r²SCAN+rVV10//rev-vdW-DF2 gives the reaction Ru(PhEt)(chd)* → Ru(chd)* + PhEt* on Ru(0001) precovered with 7.5 CO per nm² (1.59 nm² cell, PhEt: ethylbenzene, chd: 1,3-cyclohexadiene) (remark: the same calculation in rev-vdW-DF2 missed its lab check on clean surfaces' barriers; the clean surface's value is doubtful; DFT didn't follow the whole path; the saddle is mainly another motion than the bond's breaking) an E_TS(covered) − E_TS(clean), both relative to the gas phase of -0.27 eV.